| compound | space group | system | measured | functional | remark | result |
|---|---|---|---|---|---|---|
| Fe₄CoSn₂ | R3̄m | P = 3 GPa | - | DFT (r2SCAN) | - | N(E) within ~0.2 eV of EF 0.441 states/eV per atom; DOS spin polarization near EF -33.30 %; largest local magnetic moment (spin contribution) 2.818 μB |
| 1T-platinum disulphide | P3̄m1 | - | - | BEEF-vdW | doubtful: it relaxed to a cell whose proportions differ from the given one's by over 8% | calculated direct band gap 1.335 eV |
| β-Li3TaO4 | C2/c | +2% uniaxial strain along [001], other dimensions held | - | MACE-MPA-0 (machine-learned potential) | - | energy relative to the unstrained structure 2.428 meV per atom; uniaxial stress (+ tensile, − compressive) 3.859 GPa |
| CdAlH₅ | Immm | - | - | HSE12 | - | calculated band gap 1.0 eV |
| Bi₄As₂S₃ | P3̄m1 | - | - | SevenNet-l3i5+D3(BJ) (machine-learned potential) | - | lowest zone-center optical phonon frequency (negative if imaginary) 30.39 cm^-1 |
| silicon(IV) selenide | P3̄m1 | - | - | SCAN0 | - | calculated direct band gap 2.685 eV |
| Na₂AuCoO₄ | Pm | P = 6 GPa | - | DFT (r2SCAN) | - | largest local magnetic moment (spin contribution) 1.573 μB |
| vanadium(IV) oxide(R) | - | - | - | optPBE-vdW | - | N(E) within ~0.4 eV of EF 0.557 states/eV per atom; DOS spin polarization near EF 80.20 %; largest local magnetic moment (spin contribution) 1.036 μB |
| VCo₃B₂ | P6/mmm | - | - | hybrid DFT (HSE06) | - | formation energy per atom 0.1 eV atom⁻¹ |
| W₄Nb₅ | P3̄m1 | - | - | AM05 | - | N(E) within ~0.2 eV of EF 0.723 states/eV per atom |
| GaAlP₂ | P3m1 | +2% biaxial strain parallel to (0001) | - | DFT-PBEsol | - | a-axis length 3.923 angstrom; c-axis lattice parameter 6.278 angstrom; density ρ 3.149 g/cm³; average nearest-neighbour interatomic distance 2.376 angstrom; min. Ga–1NN distance 2.371 angstrom; maximum first-shell bond length around gallium 2.392 angstrom |
| C₄H₁₁NO₂Se | Pmn2₁ | - | - | r²SCAN+D3(BJ) | - | formation energy per atom -0.3 eV atom⁻¹ |
| Bi₂Si₃O₉ | P6₃/m | P = 4 GPa | - | DFT (r2SCAN) | - | a-axis length 6.738 angstrom; c-axis lattice parameter 9.280 angstrom; density ρ 5.882 g/cm³; average nearest-neighbour interatomic distance 1.687 angstrom; min. O–1NN distance 1.604 angstrom; maximum first-shell bond length around oxygen 1.647 angstrom |
| aluminum orthoniobate | P2₁2₁2 | - | - | optPBE-vdW | - | compression modulus 201 GPa |
| BaHfSb₂O₈ | C2/m | - | - | hybrid DFT (HSE06) | - | mean distance between the antimony site and the 4 closest atoms 1.873 angstrom |
| cadmium monoxide | Fm3̄m | - | a = 4.7 Å, density 8150 kg/m³ (cubic, 298 K) | DFT-PBEsol | - | a-axis length 4.703 angstrom; density ρ 8.201 g/cm³; average nearest-neighbour interatomic distance 2.351 angstrom |